First-principles data

Within PBEsol on rescaled r2SCAN geometries, OsAl (Pm3̄m) (remark: not checked against measurements) is found to have a bulk ballistic conductance per area at 300 K (along [110]) of 1.37 ×10¹⁵ S/m².
Within RPBE on rescaled r2SCAN geometries, HfN (Fm3̄m) (remark: not checked against measurements) is found to have a bulk ballistic conductance per area at 300 K (along [1-10]) of 1.13 ×10¹⁵ S/m².